[r2SCAN] EuOH (space group R-3m, rhombohedral), -4.5% equibiaxial strain in (0001), other strain components zero: net spin moment = 2.00 μB/atom
[SG4] Ca2Au2AsP (space group P3m1, trigonal), [0001]–[11-20] shear strain: +1.8% (remark: without LO-TO splitting): ω_max(Γ) = 227 cm-1
[HSE06] α-cristobalite germanium dioxide, (110) biaxial strain, ε = +3%: calculated bandgap = 5.45 eV [experimental value: unstrained GeO2 (rutile, P42/mnm): band gap 4.68 eV]
[PBEsol+D3(BJ)] Sb2SSeTe (space group P2_1/m, monoclinic), (010) biaxial strain, ε = +3%: calculated smallest valence-to-conduction band gap at the same k-point = 0.460 eV
[r2SCAN] MgCd3SeTe3 (space group Pmm2, orthorhombic), under uniaxial strain of -2% in the [010] direction (remark: doubtful): low-frequency dielectric constant = 9.6
[PBEsol] Cu2Ga2Se3Te (space group C2), +1.2% shear strain between [100] and [010]: strain energy per atom = 0.410 meV per atom, shearing stress (τ) = 0.481 GPa
[r2SCAN+rVV10] Co2PdSi2 (space group P4/mbm, tetragonal): mean density of states in a window of roughly ±0.2 eV centred on EF = 0.510 states/eV per atom
[PBEsol] PdPt5Cu2 (space group I4/mmm, tetragonal): atomic volume = 14.1 Å³/atom
[HSE06] Sc6As2PSe3 (space group C2/m, monoclinic): mean density of states in a window of roughly ±0.4 eV centred on EF = 0.324 states/eV per atom
[r2SCAN] palmierite-type Ba3P2O8: mass per unit volume = 5.218 g cm⁻³, average nearest-neighbor distance = 1.808 Å, cell parameter a = 5.613 Å, unit cell dimension c = 21.06 Å, mean distance d_avg of the 4 nearest atoms from the P site = 1.548 Å [experimental value: density 5.25 g/cm³, a = 5.601, c = 21 Å (rhombohedral, hexagonal axes)]
[HSEsol] TiNb3CN3 (space group Pm-3m): calculated bandgap = 0.00 eV
[rev-vdW-DF2] 1T-hafnium diselenide, under 3 GPa: min. optical phonon freq. at Γ (imag. as negative) = 105.6 cm-1